First-principles data

formula & space group & system & theory & remark & result \\
\hline
AgCuScY (110) & F-43m & 7.2 Å thick film & DFT (LDA) & - & work function φ 3.00 eV \\
BaGa3Ni & I4mm & - & GAM & doubtful: it includes the strain energy of another functional's geometry & formation energy per atom -0.21 eV/atom \\
PSe3Sr (110) & P21/c & 9.2 Å thick film & vdW-DF3-opt1 & - & ionisation energy 4.88 eV \\
Cu11Sb3 & Pm & V(Sb)^{0} (site 1 of 3), Cu-rich case, periodic cell with 28 atoms & MACE-MPA-0 (machine-learned potential) & - & ΔEf 1.32 eV \\
FeNi5Pt2 & Cmmm & V(Ni)^{0} (site 2 of 3), 32 atoms/cell & DFT-r2SCAN & - & mean outward displacement of first-shell atoms from the defect site -0.019 Å; largest displacement of a host atom 0.054 Å \\
GeInMg2Sr & I4mm & Mg(In)^{0}, 25 atoms/cell & r²SCAN+rVV10 & - & D(E) averaged from about 0.4 eV below to about 0.4 eV above EF 0.245 states/eV per atom \\
CsRbCd2Sb2 & P-3m1 & Ge substituting for Sb, 1 in 8 & DFT-PBEsol & - & substitution energy E_sub 1.28 eV \\
MgPd8 & I4/mmm & - & EAM (force field) & without LO-TO splitting & highest phonon wavenumber at q = 0 (without LO–TO splitting) 342 cm-1 \\
NiPt4Si3Sr2 & P-4m2 & V(Si)^{0} (5-fold site), 30 atoms per supercell, pure elements as reference & PET-OMat-S (machine-learned potential) & - & ΔEf 1.60 eV \\
AlCNNb & P3m1 & Nb(i)^{0}, 36 atoms/cell & DFT-HSE06 & - & D(E) averaged from about 0.4 eV below to about 0.4 eV above EF 0.186 states/eV per atom \\
Cl6MgMn2 & C2/m & - & vdW-DF2 & not the ground state & formation energy per atom -1.61 eV/atom \\
WRh2 & I41/amd & (001) surface, 5.7 Å film & DFT-r2SCAN & - & work function φ 4.89 eV \\
Hf4N5Nb & I4/m & V(Hf)^{0}, 30 atoms/cell & DFT-r2SCAN & - & mean outward displacement of first-shell atoms from the defect site 0.079 Å; largest displacement of a host atom 0.155 Å \\
AlFe3Si2 & P4/mmm & - & DFT-r2SCAN & - & calculated electronic band gap 0.00 eV \\
Ga2MgN4Si (100) & I-42m & 4.5 Å thick film & DFT-HSE06 & - & calculated minimum direct band gap 0.304 eV \\
Co3Fe6Ni2Pt & P4/mmm & Zn(Fe) (site 2 of 3), 16.7% Zn doping & DFT-HSE06 & - & D(E) averaged from about 0.4 eV below to about 0.4 eV above EF 0.303 states/eV per atom; spin polarization P close to the Fermi level -28.33 %; net magnetic moment of the simulation cell (spin only) 23.26 μB; maximum atom-resolved spin moment 3.496 μB \\
MoRu3Ti4 & P4/mmm & Nb(Ti) (next to 8 Ru), 1/16 substitution & r²SCAN+D3(BJ) & - & D(E) averaged from about 0.4 eV below to about 0.4 eV above EF 0.524 states/eV per atom \\
D88 Si3Ti5 & - & Na(Ti) (15-fold site), 1/20 substitution & DFT-r2SCAN & - & substitution energy E_sub 2.92 eV \\
MgTiAuAg & F-43m & (110) surface, 9.1 Å film & DFT-PBEsol & - & D(E) averaged from about 0.2 eV below to about 0.2 eV above EF 0.829 states/eV per atom \\
CsBrF6 & R-3 & - & DFT-r2SCAN & doubtful & effective mass of electrons 3.28 m_0 \\
Ag8In (001) & I4/mmm & 4.1 Å thick film & DFT-r2SCAN & - & specific surface energy 0.97 J m-2 \\
FInO3Se (001) & P-1 & 19.6 Å thick film & WC & - & electron affinity 3.97 eV \\
InNOZn & Pca21 & V(In)^{0}, 32 atoms/cell & DFT-r2SCAN & - & net magnetic moment of the simulation cell (spin only) 3 μB; maximum atom-resolved spin moment 0.708 μB \\
Mg3Nb6O11 & P-3m1 & Er(Mg) (4-fold site), 1/6 substitution & PBEsol+DMFT & - & max. long-lived d moment (PM state) 0.097 μB; largest instantaneous d-electron local moment 1.536 μB \\
In2MgSc3 & - & film with its surfaces parallel to the (110) planes, film thickness ~8 Å & DFT-r2SCAN & - & work function φ 4.04 eV \\
Cu2Sb4Sr3Zn2 & P-3m1 & - & DFT-r2SCAN & - & a-axis length 4.517 Å; unit-cell edge length c 16.55 Å \\
InN2Ti4Zn & P-6m2 & Ti(In)^{0}, 32 atoms per supercell, pure elements as reference & DFT-HSE06 & doubtful: it includes the strain energy of another functional's geometry & ΔEf 0.65 eV \\
CoO8Sr4Ti & Cmmm & O(i)^{0}, 28 atoms/cell & SOGGA & - & maximum atom-resolved spin moment 0.685 μB \\
STeW & R3m & freestanding sheet, thickness 1 layer & HISS & - & calculated electronic band gap 1.97 eV \\
Ga4In2S3Se2Te & Cm & - & PET-OMat-S+D3(BJ) (machine-learned potential) & - & formation energy per atom -0.51 eV/atom \\
thenardite-type Cd2O4Si (001) & - & 14.8 Å thick film & MS-B86bl & - & electron affinity 4.89 eV \\
BaCu2Si & R-3m & Ni substituting for Cu, 1 in 16 & HISS & - & D(E) averaged from about 0.4 eV below to about 0.4 eV above EF 0.292 states/eV per atom \\